Calculated properties

## gaseous Ba(OAc)2
PBE0-D3(BJ) results
shortest Ba-O distance (centre to ligand): 2.576 Å
longest Ba-O distance (centre to ligand): 2.587 Å
intrinsic atomic orbital charge on the central Ba: 1.89 e
Bader charge on the central Ba: 1.71 e